Calculated properties

HSE06 hybrid DFT predicts that Mg6NiO8 [Fm-3m] has a high-frequency relative permittivity of 3.53, a refractive index of 1.88, a double refraction of 0.000, a reflectivity below the band gap of 0.093 and an electronic polarisability of 15.8 Å³ per formula unit. HSE06 hybrid DFT predicts that CdCN2 [R-3m] has a high-frequency relative permittivity of 3.99, a refractive index of 2.00, a double refraction of 0.631, a reflectivity below the band gap of 0.111 and an electronic polarisability of 6.30 Å³ per formula unit. r²SCAN+U and HSE06 predicts that CaMnTeO6 [P-31c, no. 163] has a high-frequency relative permittivity of 3.98, an ionic part of the relative permittivity of 6.39, a refractive index of 2.00, a double refraction of 0.365, a reflectivity below the band gap of 0.111 and an electronic polarisability of 13.3 Å³ per formula unit. HSE06 hybrid DFT gives HgZnS2 [I-42d, no. 122] a high-frequency relative permittivity of 6.34, a refractive index of 2.52, a double refraction of 0.035, a reflectivity below the band gap of 0.186 and an electronic polarisability of 13.8 Å³ per formula unit. r²SCAN and r²SCAN+rVV10 predicts that RbAuCl4 [C2/c] has a high-frequency relative permittivity of 3.38, an ionic part of the relative permittivity of 1.73, a refractive index of 1.84, a double refraction of 0.138, a reflectivity below the band gap of 0.087 and an electronic polarisability of 17.8 Å³ per formula unit. Experimentally, it has a refractive index of 1.758 (at 589 nm, middle principal value). r²SCAN and r²SCAN+rVV10 predicts that Ag2GeTe2Se [Cmc21, no. 36] has a high-frequency relative permittivity of 13.1, an ionic part of the relative permittivity of 2.74, a refractive index of 3.62, a double refraction of 0.304, a reflectivity below the band gap of 0.322 and an electronic polarisability of 33.1 Å³ per formula unit. HSE06 hybrid DFT predicts that magnesium chromate(VI) [C2/m, no. 12] has a high-frequency relative permittivity of 3.24, a refractive index of 1.80, a double refraction of 0.045, a reflectivity below the band gap of 0.082 and an electronic polarisability of 7.55 Å³ per formula unit. HSE06 hybrid DFT gives LaZnAl11O19 [P63mc, no. 186] a high-frequency relative permittivity of 3.24, a refractive index of 1.80, a double refraction of 0.003, a reflectivity below the band gap of 0.081 and an electronic polarisability of 30.4 Å³ per formula unit. r²SCAN and HSE06 gives Na5Gd4Si4O16F [I-4, no. 82] a high-frequency relative permittivity of 2.92, an ionic part of the relative permittivity of 9.09, a refractive index of 1.71, a double refraction of 0.010, a reflectivity below the band gap of 0.069 and an electronic polarisability of 34.7 Å³ per formula unit. HSE06 hybrid DFT gives potassium hafnium fluoride [C2/c, no. 15] a high-frequency relative permittivity of 2.15, a refractive index of 1.47, a double refraction of 0.025, a reflectivity below the band gap of 0.036 and an electronic polarisability of 8.49 Å³ per formula unit. When K2HfF6 (C2/c) is measured, the refractive index is 1.449 (monoclinic, single crystal, least principal value). HSE06 hybrid DFT gives Mn2V3O8 [C2/m] a high-frequency relative permittivity of 5.22, a refractive index of 2.28, a double refraction of 0.415, a reflectivity below the band gap of 0.153 and an electronic polarisability of 19.9 Å³ per formula unit. HSE06 hybrid DFT gives Mg2ScPN4 [Pmn21, no. 31] a high-frequency relative permittivity of 4.45, a refractive index of 2.11, a double refraction of 0.082, a reflectivity below the band gap of 0.127 and an electronic polarisability of 12.0 Å³ per formula unit.